We ran ωB97X-D3(BJ) on gaseous YI3⁺ (doublet, cation of: yttrium triiodide) and found that its shortest center-to-ligand Y-I distance is 2.679 angstrom, its longest Y–I distance from the central atom to a ligand is 2.801 angstrom, its I-Y-I bond angle (min.) is 70 degrees and its largest I–Y–I bond angle is 115 degrees.